Calculated properties

DFT-LDA run on Ga₂TeSe, nanosheet, +2% in-plane uniaxial strain perpendicular to the shortest lattice vector (remark: without LO-TO splitting) finished: ω_max(Γ) = 301 cm^-1
PET-MAD-S 1.6 (machine-learned potential) run on HfTiN₂ (space group #187) finished: elastic modulus C44 = 154.0 GPa, ν_H = 0.183, longitudinal acoustic velocity (polycrystalline average) = 6.950 km s⁻¹, v_t (polycrystal) = 4.331 km s⁻¹, elastic-constant Debye temperature T_D = 648.5 K